Calculated properties

[r2SCAN+rVV10 with HSE06 band edges] CdS (10-10) (P63mc)/AgAlSe2 (101) (I-42d) interface: valence offset (film less substrate) = -0.31 eV, conduction offset (film less substrate) = -0.43 eV
[r2SCAN+rVV10] NbP (103) (I41md) deposited on Bi3Se4 (0001) (R-3m): work of separation = 0.96 J/m², shortest distance across = 2.65 Å, contact potential = 0.06 eV